AlB2-type BaGa₂(11-20) slab (P6/mmm, no. 191), 4.4-Å-thick slab | DFT-HSE06 | calculated bandgap energy 0.0 eV
HfNiAuAl (P-3m1), (10-10) surface, 3.7 Å film | HISS | calculated bandgap energy 0.0 eV
NbI5 (P21/c), Se substituting for I (site 2 of 5), 1 in 20 | DFT (LDA) | ΔE_sub 1.5 eV
RbKPt₂O₄(010) slab (Amm2, no. 38), 11.8-Å-thick slab | r²SCAN+rVV10 (remark: doubtful: it includes the strain energy of another functional's geometry) | surface formation energy 0.3 J m⁻²
AgGa₂Se₄ (P-42m, no. 111), In atom occupying an Ag lattice site (In_Ag), site fraction 1/4 | DFT-HSE06 (remark: doubtful: it includes the strain energy of another functional's geometry) | ΔE_sub -2.3 eV
InGa₃S₄ (R3m, no. 160), neutral In-on-S antisite defect (In_S) (site 2 of 4), 32 atoms/cell | HSE06+D3(BJ) (remark: doubtful) | calculated largest energy gap near the Fermi level 0.515 eV | total spin moment per cell 0.500 Bohr magnetons | highest spin magnetic moment among all atomic sites 0.061 Bohr magnetons
Tl5Cl3Br2 (C2/m) | vdW-DF2 (remark: doubtful) | electron band mass 0.34 m_e
Ge₃Si₃N₈ (Cc, no. 9) | DFT-r2SCAN | lattice parameter a 7.998 Å | length of lattice vector b 13.85 Å | c-axis length 5.766 Å
CuGePSe(11-20) slab (R3m, no. 160), 17.3-Å-thick slab | DFT-HSE06 (remark: doubtful) | calculated Eg (direct) 0.414 eV
Cs₂PbTe₂ (C2/c, no. 15), I atom occupying a Te lattice site (I_Te), site fraction 1/12 | AM05 | total spin moment per cell 1 Bohr magnetons | highest spin magnetic moment among all atomic sites 0.483 Bohr magnetons
Au₁₂Ge (Im-3, no. 204), Cu atom occupying an Au lattice site (Cu_Au), doped with 4.17% copper | DFT-HSE06 (remark: doubtful) | electronic density of states near the Fermi level (within about 0.4 eV) 0.300 states/eV per atom
MgNiIn(100) slab (Pnma, no. 62), 12.8-Å-thick slab | DFT-r2SCAN | electronic density of states near the Fermi level (within about 0.2 eV) 0.593 states/eV per atom